Simulation summary

We ran r2SCAN on Rb3Tb2DyO6 (C2/m) and found that its effective electron mass in the a direction is 0.56 m_0, its electron mass parallel to the b-axis is 0.56 m_0 and its effective electron mass along c* is 0.63 m_0.

We ran r²SCAN+rVV10 on triclinic AsS5Cl (P1, no. 1) and found that its electron effective mass me* at 6° to [1−10] is 0.90 m_0, its electron effective mass me* at 19° to [111] is 1.6 m_0 and its electron effective mass me* at 8° to [11−1] is 4.0 m_0.